DFT results

Within MACE-MPA-0+D3(BJ) (machine-learned potential), the neutral point defect v_S (site 3 of 5) in a sheet of PtSn2S5Se (27-atom cell, from the pure elements) is found to have a formation energy of 1.79 eV. A neutral Nb-on-Ti antisite in TiNbVSn (space group F-43m) (32-atom cell, from the pure elements) was studied in PBEsol, where its formation energy equals 0.82 eV. Within r²SCAN+SOC, a neutral As vacancy in MgRh6SiAs3 (space group P-6m2) (33-atom cell, from the pure elements) (remark: doubtful: it includes the strain energy of another functional's geometry) is found to have a formation energy of 2.43 eV. Within PBEsol, the neutral point defect v_Si (site 6 of 6) in orthorhombic SnGe3Si6 (space group Imm2) (30-atom cell, from the pure elements) (remark: doubtful: a label or description may not fit the structure that was computed) is found to have a formation energy of 1.02 eV. Within r2SCAN, the neutral point defect v_O (next to 3 Li and 3 Ta) in cubic TaLi3O4 (space group I-43m) (32-atom cell, from the pure elements) is found to have a formation energy of 6.30 eV. The neutral point defect v_Se in a sheet of MoWS3Se (36-atom cell, from the pure elements) was studied in PET-MAD-S 1.6 (machine-learned potential), where its formation energy equals 2.54 eV. The neutral point defect v_C (next to 1 Mo and 3 Si) in rhombohedral Ti2Si2MoC5 (space group R3m) (40-atom cell, from the pure elements) was studied in PBEsol, where its formation energy equals 1.08 eV. Within PET-OMAD-S (machine-learned potential), a neutral Al vacancy (site 8 of 8) in TiMo2Al8 (space group Cm) (33-atom cell, from the pure elements) is found to have a formation energy of 2.20 eV. Within PET-OMat-S (machine-learned potential), the neutral point defect Ge_Pd in tetragonal PdCoCaGe2 (space group I-4m2) (25-atom cell, from the pure elements) is found to have a formation energy of 1.59 eV. Within rev-vdW-DF2, the neutral point defect Sb_i in monoclinic Ga7InPSb7 (space group Cm) (32-atom cell, from the pure elements) (remark: doubtful: it includes the strain energy of another functional's geometry) is found to have a formation energy of 2.66 eV. Within r2SCAN, the neutral point defect Ni_Mg in cubic GaNiRuMg (space group F-43m) (32-atom cell, from the pure elements) (remark: doubtful) is found to have a formation energy of 0.40 eV. Within WC, a neutral Y vacancy in MgYAu2 (space group P4/mmm) (32-atom cell, from the pure elements) (remark: doubtful: it includes the strain energy of another functional's geometry) is found to have a formation energy of 2.52 eV. The neutral point defect Hf_Zr (site 2 of 3) in orthorhombic Zr3Hf (space group Pmm2) (32-atom cell, Zr-rich) was studied in SevenNet-l3i5 (machine-learned potential), where its formation energy equals 0.01 eV. The neutral point defect B_C (site 1 of 3) in orthorhombic BeB2C2 (space group Pmmn) (40-atom cell, from the pure elements) was studied in MS0 (remark: doubtful: it includes the strain energy of another functional's geometry), where its formation energy equals 2.65 eV. Within r2SCAN, the neutral point defect Xe_i in hexagonal Y5Ge3 (space group P63/mcm) (32-atom cell, Ge-rich) is found to have a formation energy of 4.17 eV. The neutral point defect v_Hf in monoclinic HfGe3O8 (space group P2/m) (48-atom cell, from the pure elements) was studied in PBEsol (remark: doubtful), where its formation energy equals 15.26 eV. The neutral point defect Sc_Ga in monoclinic Ga2Sc2GeO8 (space group C2/m) (26-atom cell, from the pure elements) was studied in PET-OMat-S+D3(BJ) (machine-learned potential), where its formation energy equals -4.07 eV. The neutral point defect v_O (site 6 of 8) in monoclinic ZnSn6CdO8 (space group Pm) (32-atom cell, from the pure elements) was studied in r2SCAN (remark: doubtful: it includes the strain energy of another functional's geometry), where its formation energy equals 3.01 eV. A neutral Mo vacancy in TiMo2TaS8 (space group P-6m2) (36-atom cell, from the pure elements) was studied in BEEF-vdW (remark: doubtful: it includes the strain energy of another functional's geometry), where its formation energy equals 5.56 eV. A neutral Se vacancy in a sheet of Mg2SeI2 (35-atom cell, from the pure elements) was studied in MS2 (remark: doubtful: it includes the strain energy of another functional's geometry), where its formation energy equals 4.31 eV. Within r2SCAN, the neutral point defect v_Ga in tetragonal Ga2S2Se (space group I41md) (40-atom cell, from the pure elements) is found to have a formation energy of 3.76 eV. The neutral point defect Va_Rh in cubic CoRhV6 (space group Pm-3) (32-atom cell, from the pure elements) was studied in optB86b-vdW (remark: doubtful: it includes the strain energy of another functional's geometry), where its formation energy equals 4.42 eV. Within PBEsol, the neutral point defect Sn_Ti in a sheet of SnTiZrS6 (36-atom cell, from the pure elements) is found to have a formation energy of 2.76 eV. The neutral point defect v_Mg (4-fold site) in tetragonal Sn2Mg2Sr (space group P4/nmm) (30-atom cell, from the pure elements) was studied in SG4 (remark: doubtful: it includes the strain energy of another functional's geometry), where its formation energy equals 1.74 eV.